{"compound": "chalcopyrite CdSnAs2", "space_group": "I-42d", "system": "In substituting for Sn, 1 in 8", "method": "HISS", "computed largest eigenvalue gap in the neighborhood of the Fermi level [eV]": 0.645, "computed highest occupied to lowest unoccupied eigenvalue gap [eV]": 0.000, "experiment": "undoped CdSnAs2 (chalcopyrite, I-42d): band gap = 0.26 eV"}
{"compound": "ordered Ta0.5Nb0.5Mo", "space_group": "No. 35", "system": "(010)-oriented surface, 4.6 Å thick layer", "method": "r²SCAN", "vacuum work function [eV]": 4.57}
{"compound": "PbB2Se4", "space_group": "No. 97", "system": "(100)-oriented surface, 3.7 Å thick layer", "method": "HSE06", "surface energy per unit area [J/m2]": 0.26}
{"compound": "ScLaP2", "system": "(11-20) surface slab, approximately 12 Å thick, indexed in the ordered unit cell, with Y on the outermost La sites", "method": "HSE06", "vacuum work function [eV]": 4.11}
{"compound": "Au2Ca4Ge", "space_group": "No. 166", "system": "(10-11)-oriented surface, 4.3 Å thick layer", "method": "r2SCAN+rVV10", "remark": "doubtful: it includes the strain energy of another functional's geometry", "surface energy per unit area [J/m2]": 0.84}
{"compound": "CuCaO2", "space_group": "No. 123", "system": "Ir dopant on a Cu site, 1 in every 8 substituted", "method": "HSEsol", "M_tot per cell [Bohr magnetons]": 2, "max. atomic spin moment ms [Bohr magnetons]": 0.655}
{"compound": "Sb5Se8", "space_group": "No. 216", "method": "r²SCAN", "a-axis length [Å]": 11.83, "D_calc [g cm⁻³]": 4.977, "average nearest-neighbor distance [Å]": 2.698, "shortest nearest-neighbor distance [Å]": 2.603}
{"compound": "Pd5Fe4", "space_group": "No. 139", "system": "Co dopant on a Fe site, 1 in every 12 substituted", "method": "r²SCAN", "density of states N(E) averaged over approximately EF ± 0.4 eV [states/eV per atom]": 0.661, "spin polarization ratio near the Fermi energy [%]": -57.90, "M_tot per cell [Bohr magnetons]": 41.18, "max. atomic spin moment ms [Bohr magnetons]": 3.322}
{"compound": "Ba2N2At", "space_group": "C2/c", "system": "(010) surface, 6.6 Å film", "method": "PBEsol", "density of states N(E) averaged over approximately EF ± 0.2 eV [states/eV per atom]": 0.352}
{"compound": "scheelite-type BiLiF4", "system": "O dopant on a F site, 1 in every 16 substituted", "method": "DD-r2SCANH", "computed highest occupied to lowest unoccupied eigenvalue gap [eV]": 3.925, "M_tot per cell [Bohr magnetons]": 1, "max. atomic spin moment ms [Bohr magnetons]": 0.542}
{"compound": "Ag3AsS4", "space_group": "Pmn21", "method": "r²SCAN", "computed highest occupied to lowest unoccupied eigenvalue gap [eV]": 0.838}
{"compound": "Mo5Nb", "space_group": "No. 12", "system": "neutral vacant Mo site (site 3 of 3), 36-atom simulation cell", "method": "r²SCAN", "average outward displacement of the defect's nearest neighbors [Å]": -0.010, "displacement d_max of the most displaced host atom [Å]": 0.090}
{"compound": "CaAu2Zn2Ga2", "space_group": "R-3m", "system": "Ag substituting for Zn, 1 in 8", "method": "MS0", "remark": "doubtful: it includes the strain energy of another functional's geometry", "substitution energy [eV]": 0.28}
{"compound": "monoclinic WO3", "space_group": "P21/c", "method": "LDA", "remark": "doubtful: it includes the strain energy of another functional's geometry", "enthalpy of formation [eV atom⁻¹]": -2.48, "experiment": "formation enthalpy = -847.9 kJ/mol (298 K)"}
{"compound": "RuRhTe4", "space_group": "P21/c", "system": "neutral Te vacancy (next to 2 Rh, 1 Ru and 1 Te), 24-atom cell, from the pure elements", "method": "r²SCAN", "ΔEf [eV]": 1.98}
{"compound": "ScSbTe3", "space_group": "No. 62", "system": "Y dopant on a Sc site, doped with 12.5% yttrium", "method": "PBEsol", "computed largest eigenvalue gap in the neighborhood of the Fermi level [eV]": 0.609, "computed highest occupied to lowest unoccupied eigenvalue gap [eV]": 0.609}
{"compound": "Al7Cu2Y2La", "space_group": "No. 12", "system": "neutral vacant Al site (7-fold site), 36-atom supercell, elemental reference states", "method": "PBEsol", "ΔEf [eV]": 2.24}
{"compound": "RhSrF6", "space_group": "No. 166", "system": "(11-20)-oriented surface, 7.2 Å thick layer", "method": "HISS", "magnetic moment [μ_B/atom]": 0.12}
{"compound": "Al4AuNiSr2", "space_group": "No. 6", "method": "PBEsol", "density of states N(E) averaged over approximately EF ± 0.4 eV [states/eV per atom]": 0.456}
{"compound": "ordered MgSn0.5Si0.5As2", "space_group": "No. 82", "system": "(100)-oriented surface, 6.0 Å thick layer", "method": "LDA", "remark": "doubtful: it includes the strain energy of another functional's geometry", "surface energy per unit area [J/m2]": 0.72}
{"compound": "Cu2Pb3SrO4F4", "space_group": "No. 38", "method": "HSE06", "remark": "doubtful: it includes the strain energy of another functional's geometry", "enthalpy of formation [eV atom⁻¹]": -1.67}
{"compound": "CsCl-type InRh", "system": "Ni dopant on a Rh site, doped with 12.5% nickel", "method": "HSE12s", "density of states N(E) averaged over approximately EF ± 0.4 eV [states/eV per atom]": 0.417}
{"compound": "Zr3YC2S2", "space_group": "No. 156", "system": "(11-20)-oriented surface, 8.6 Å thick layer", "method": "r²SCAN", "vacuum work function [eV]": 2.98}
{"compound": "D0c AlPt3", "system": "Mg dopant on an Al site, 1 in every 8 substituted", "method": "HSE06", "density of states N(E) averaged over approximately EF ± 0.4 eV [states/eV per atom]": 0.426}
{"compound": "Ti3Ta4SiC4", "space_group": "P3m1", "system": "neutral Ti vacancy (site 2 of 3), 48-atom cell, from the pure elements", "method": "PET-MAD-S 1.6 (machine-learned potential)", "ΔEf [eV]": 4.73}
{"compound": "V2FeAg2RbO8", "space_group": "No. 147", "system": "neutral Fe self-interstitial, 42-atom supercell, elemental reference states", "method": "HSE06", "remark": "not the ground state; doubtful: it includes the strain energy of another functional's geometry", "ΔEf [eV]": 1.42}
{"compound": "Ta2HfSi2", "space_group": "No. 127", "method": "HISS", "density of states N(E) averaged over approximately EF ± 0.4 eV [states/eV per atom]": 0.189}
{"compound": "LaNb2Al4", "space_group": "I4/mmm", "system": "neutral La vacancy, 28-atom cell", "method": "LDA", "density of states N(E) averaged over approximately EF ± 0.4 eV [states/eV per atom]": 0.710}
{"compound": "AgCu3", "space_group": "P4/nmm", "system": "(100) surface, 6.8 Å film", "method": "PBEsol", "vacuum work function [eV]": 4.36}
{"compound": "Ge2SbS3", "space_group": "No. 11", "system": "2D sheet, thickness of 2 layers", "method": "r2SCAN+SOC", "vacuum work function [eV]": 5.22}
{"compound": "Ni3MnS4", "space_group": "No. 215", "system": "Se dopant on a S site, 1 in every 16 substituted", "method": "PBEsol+DMFT", "largest persistent d-electron local moment in the paramagnet [Bohr magnetons]": 0.189, "largest instantaneous d-shell moment m_inst [Bohr magnetons]": 2.036}
{"compound": "spinel GeCu2O4", "space_group": "No. 141", "system": "Ru dopant on a Cu site, 1 in every 8 substituted", "method": "r²SCAN", "remark": "doubtful: the moment doesn't fit the electron count, so bands are partly filled on this k-mesh", "M_tot per cell [Bohr magnetons]": 2.377, "max. atomic spin moment ms [Bohr magnetons]": 1.928}